Crystal & Symmetry & Case & Method & Remark & Electric dipole moment of one repeat length of step (positive for work function change ΔΦ < 0) [D] \\
\hline
cubic tungsten & Im$\bar{3}$m & step edge parallel to [01$\bar{1}$] (vicinal tilt toward (111)) between (211) terraces, obtained from the unreconstructed stepped (533) surface with single-layer steps and 14.6 Å terraces & r²SCAN+rVV10 on rescaled PBEsol geometries & run without spin, though a magnetic state lies lower; rough, as it depends on the slab's thickness; such dipoles came out smaller than the few measured ones & 0.167 \\
Co & Fm-3m & B step (close-packed, with a triangular microfacet) on the (111) surface, unreconstructed, one layer high, from the vicinal (775) surface with terraces 13.4 Å wide & PBEsol & such dipoles came out smaller than the few measured ones & 0.227 \\
cubic titanium nitride & Fm$\bar{3}$m & [11$\bar{2}$]-oriented open step on the nitrogen-terminated (111) face, unreconstructed single-layer step, from vicinal (7 11 9) with terrace width 13.4 Å, most stable edge termination in PBEsol at midpoint chemical potentials, its lowest-coordinated atom being 3-fold coordinated N, deficient by 1 N per period relative to the bulk and terraces & r²SCAN+rVV10 on rescaled PBEsol geometries & such dipoles came out smaller than the few measured ones & 2.757 \\
molybdenum disilicide & - & step running along the [1$\bar{1}$0] direction on the (110) facet, C11b, vicinal (3 3 $\bar{2}$), L$_{terrace}$ = 11.7 Å, single-height unreconstructed step, PBEsol ground-state termination at intermediate chemical potentials, minimum coordination 5 on Si, Δn(Si) = +1 per period relative to crystal and terraces & LDA on rescaled PBEsol geometries & such dipoles came out smaller than the few measured ones & -0.081 \\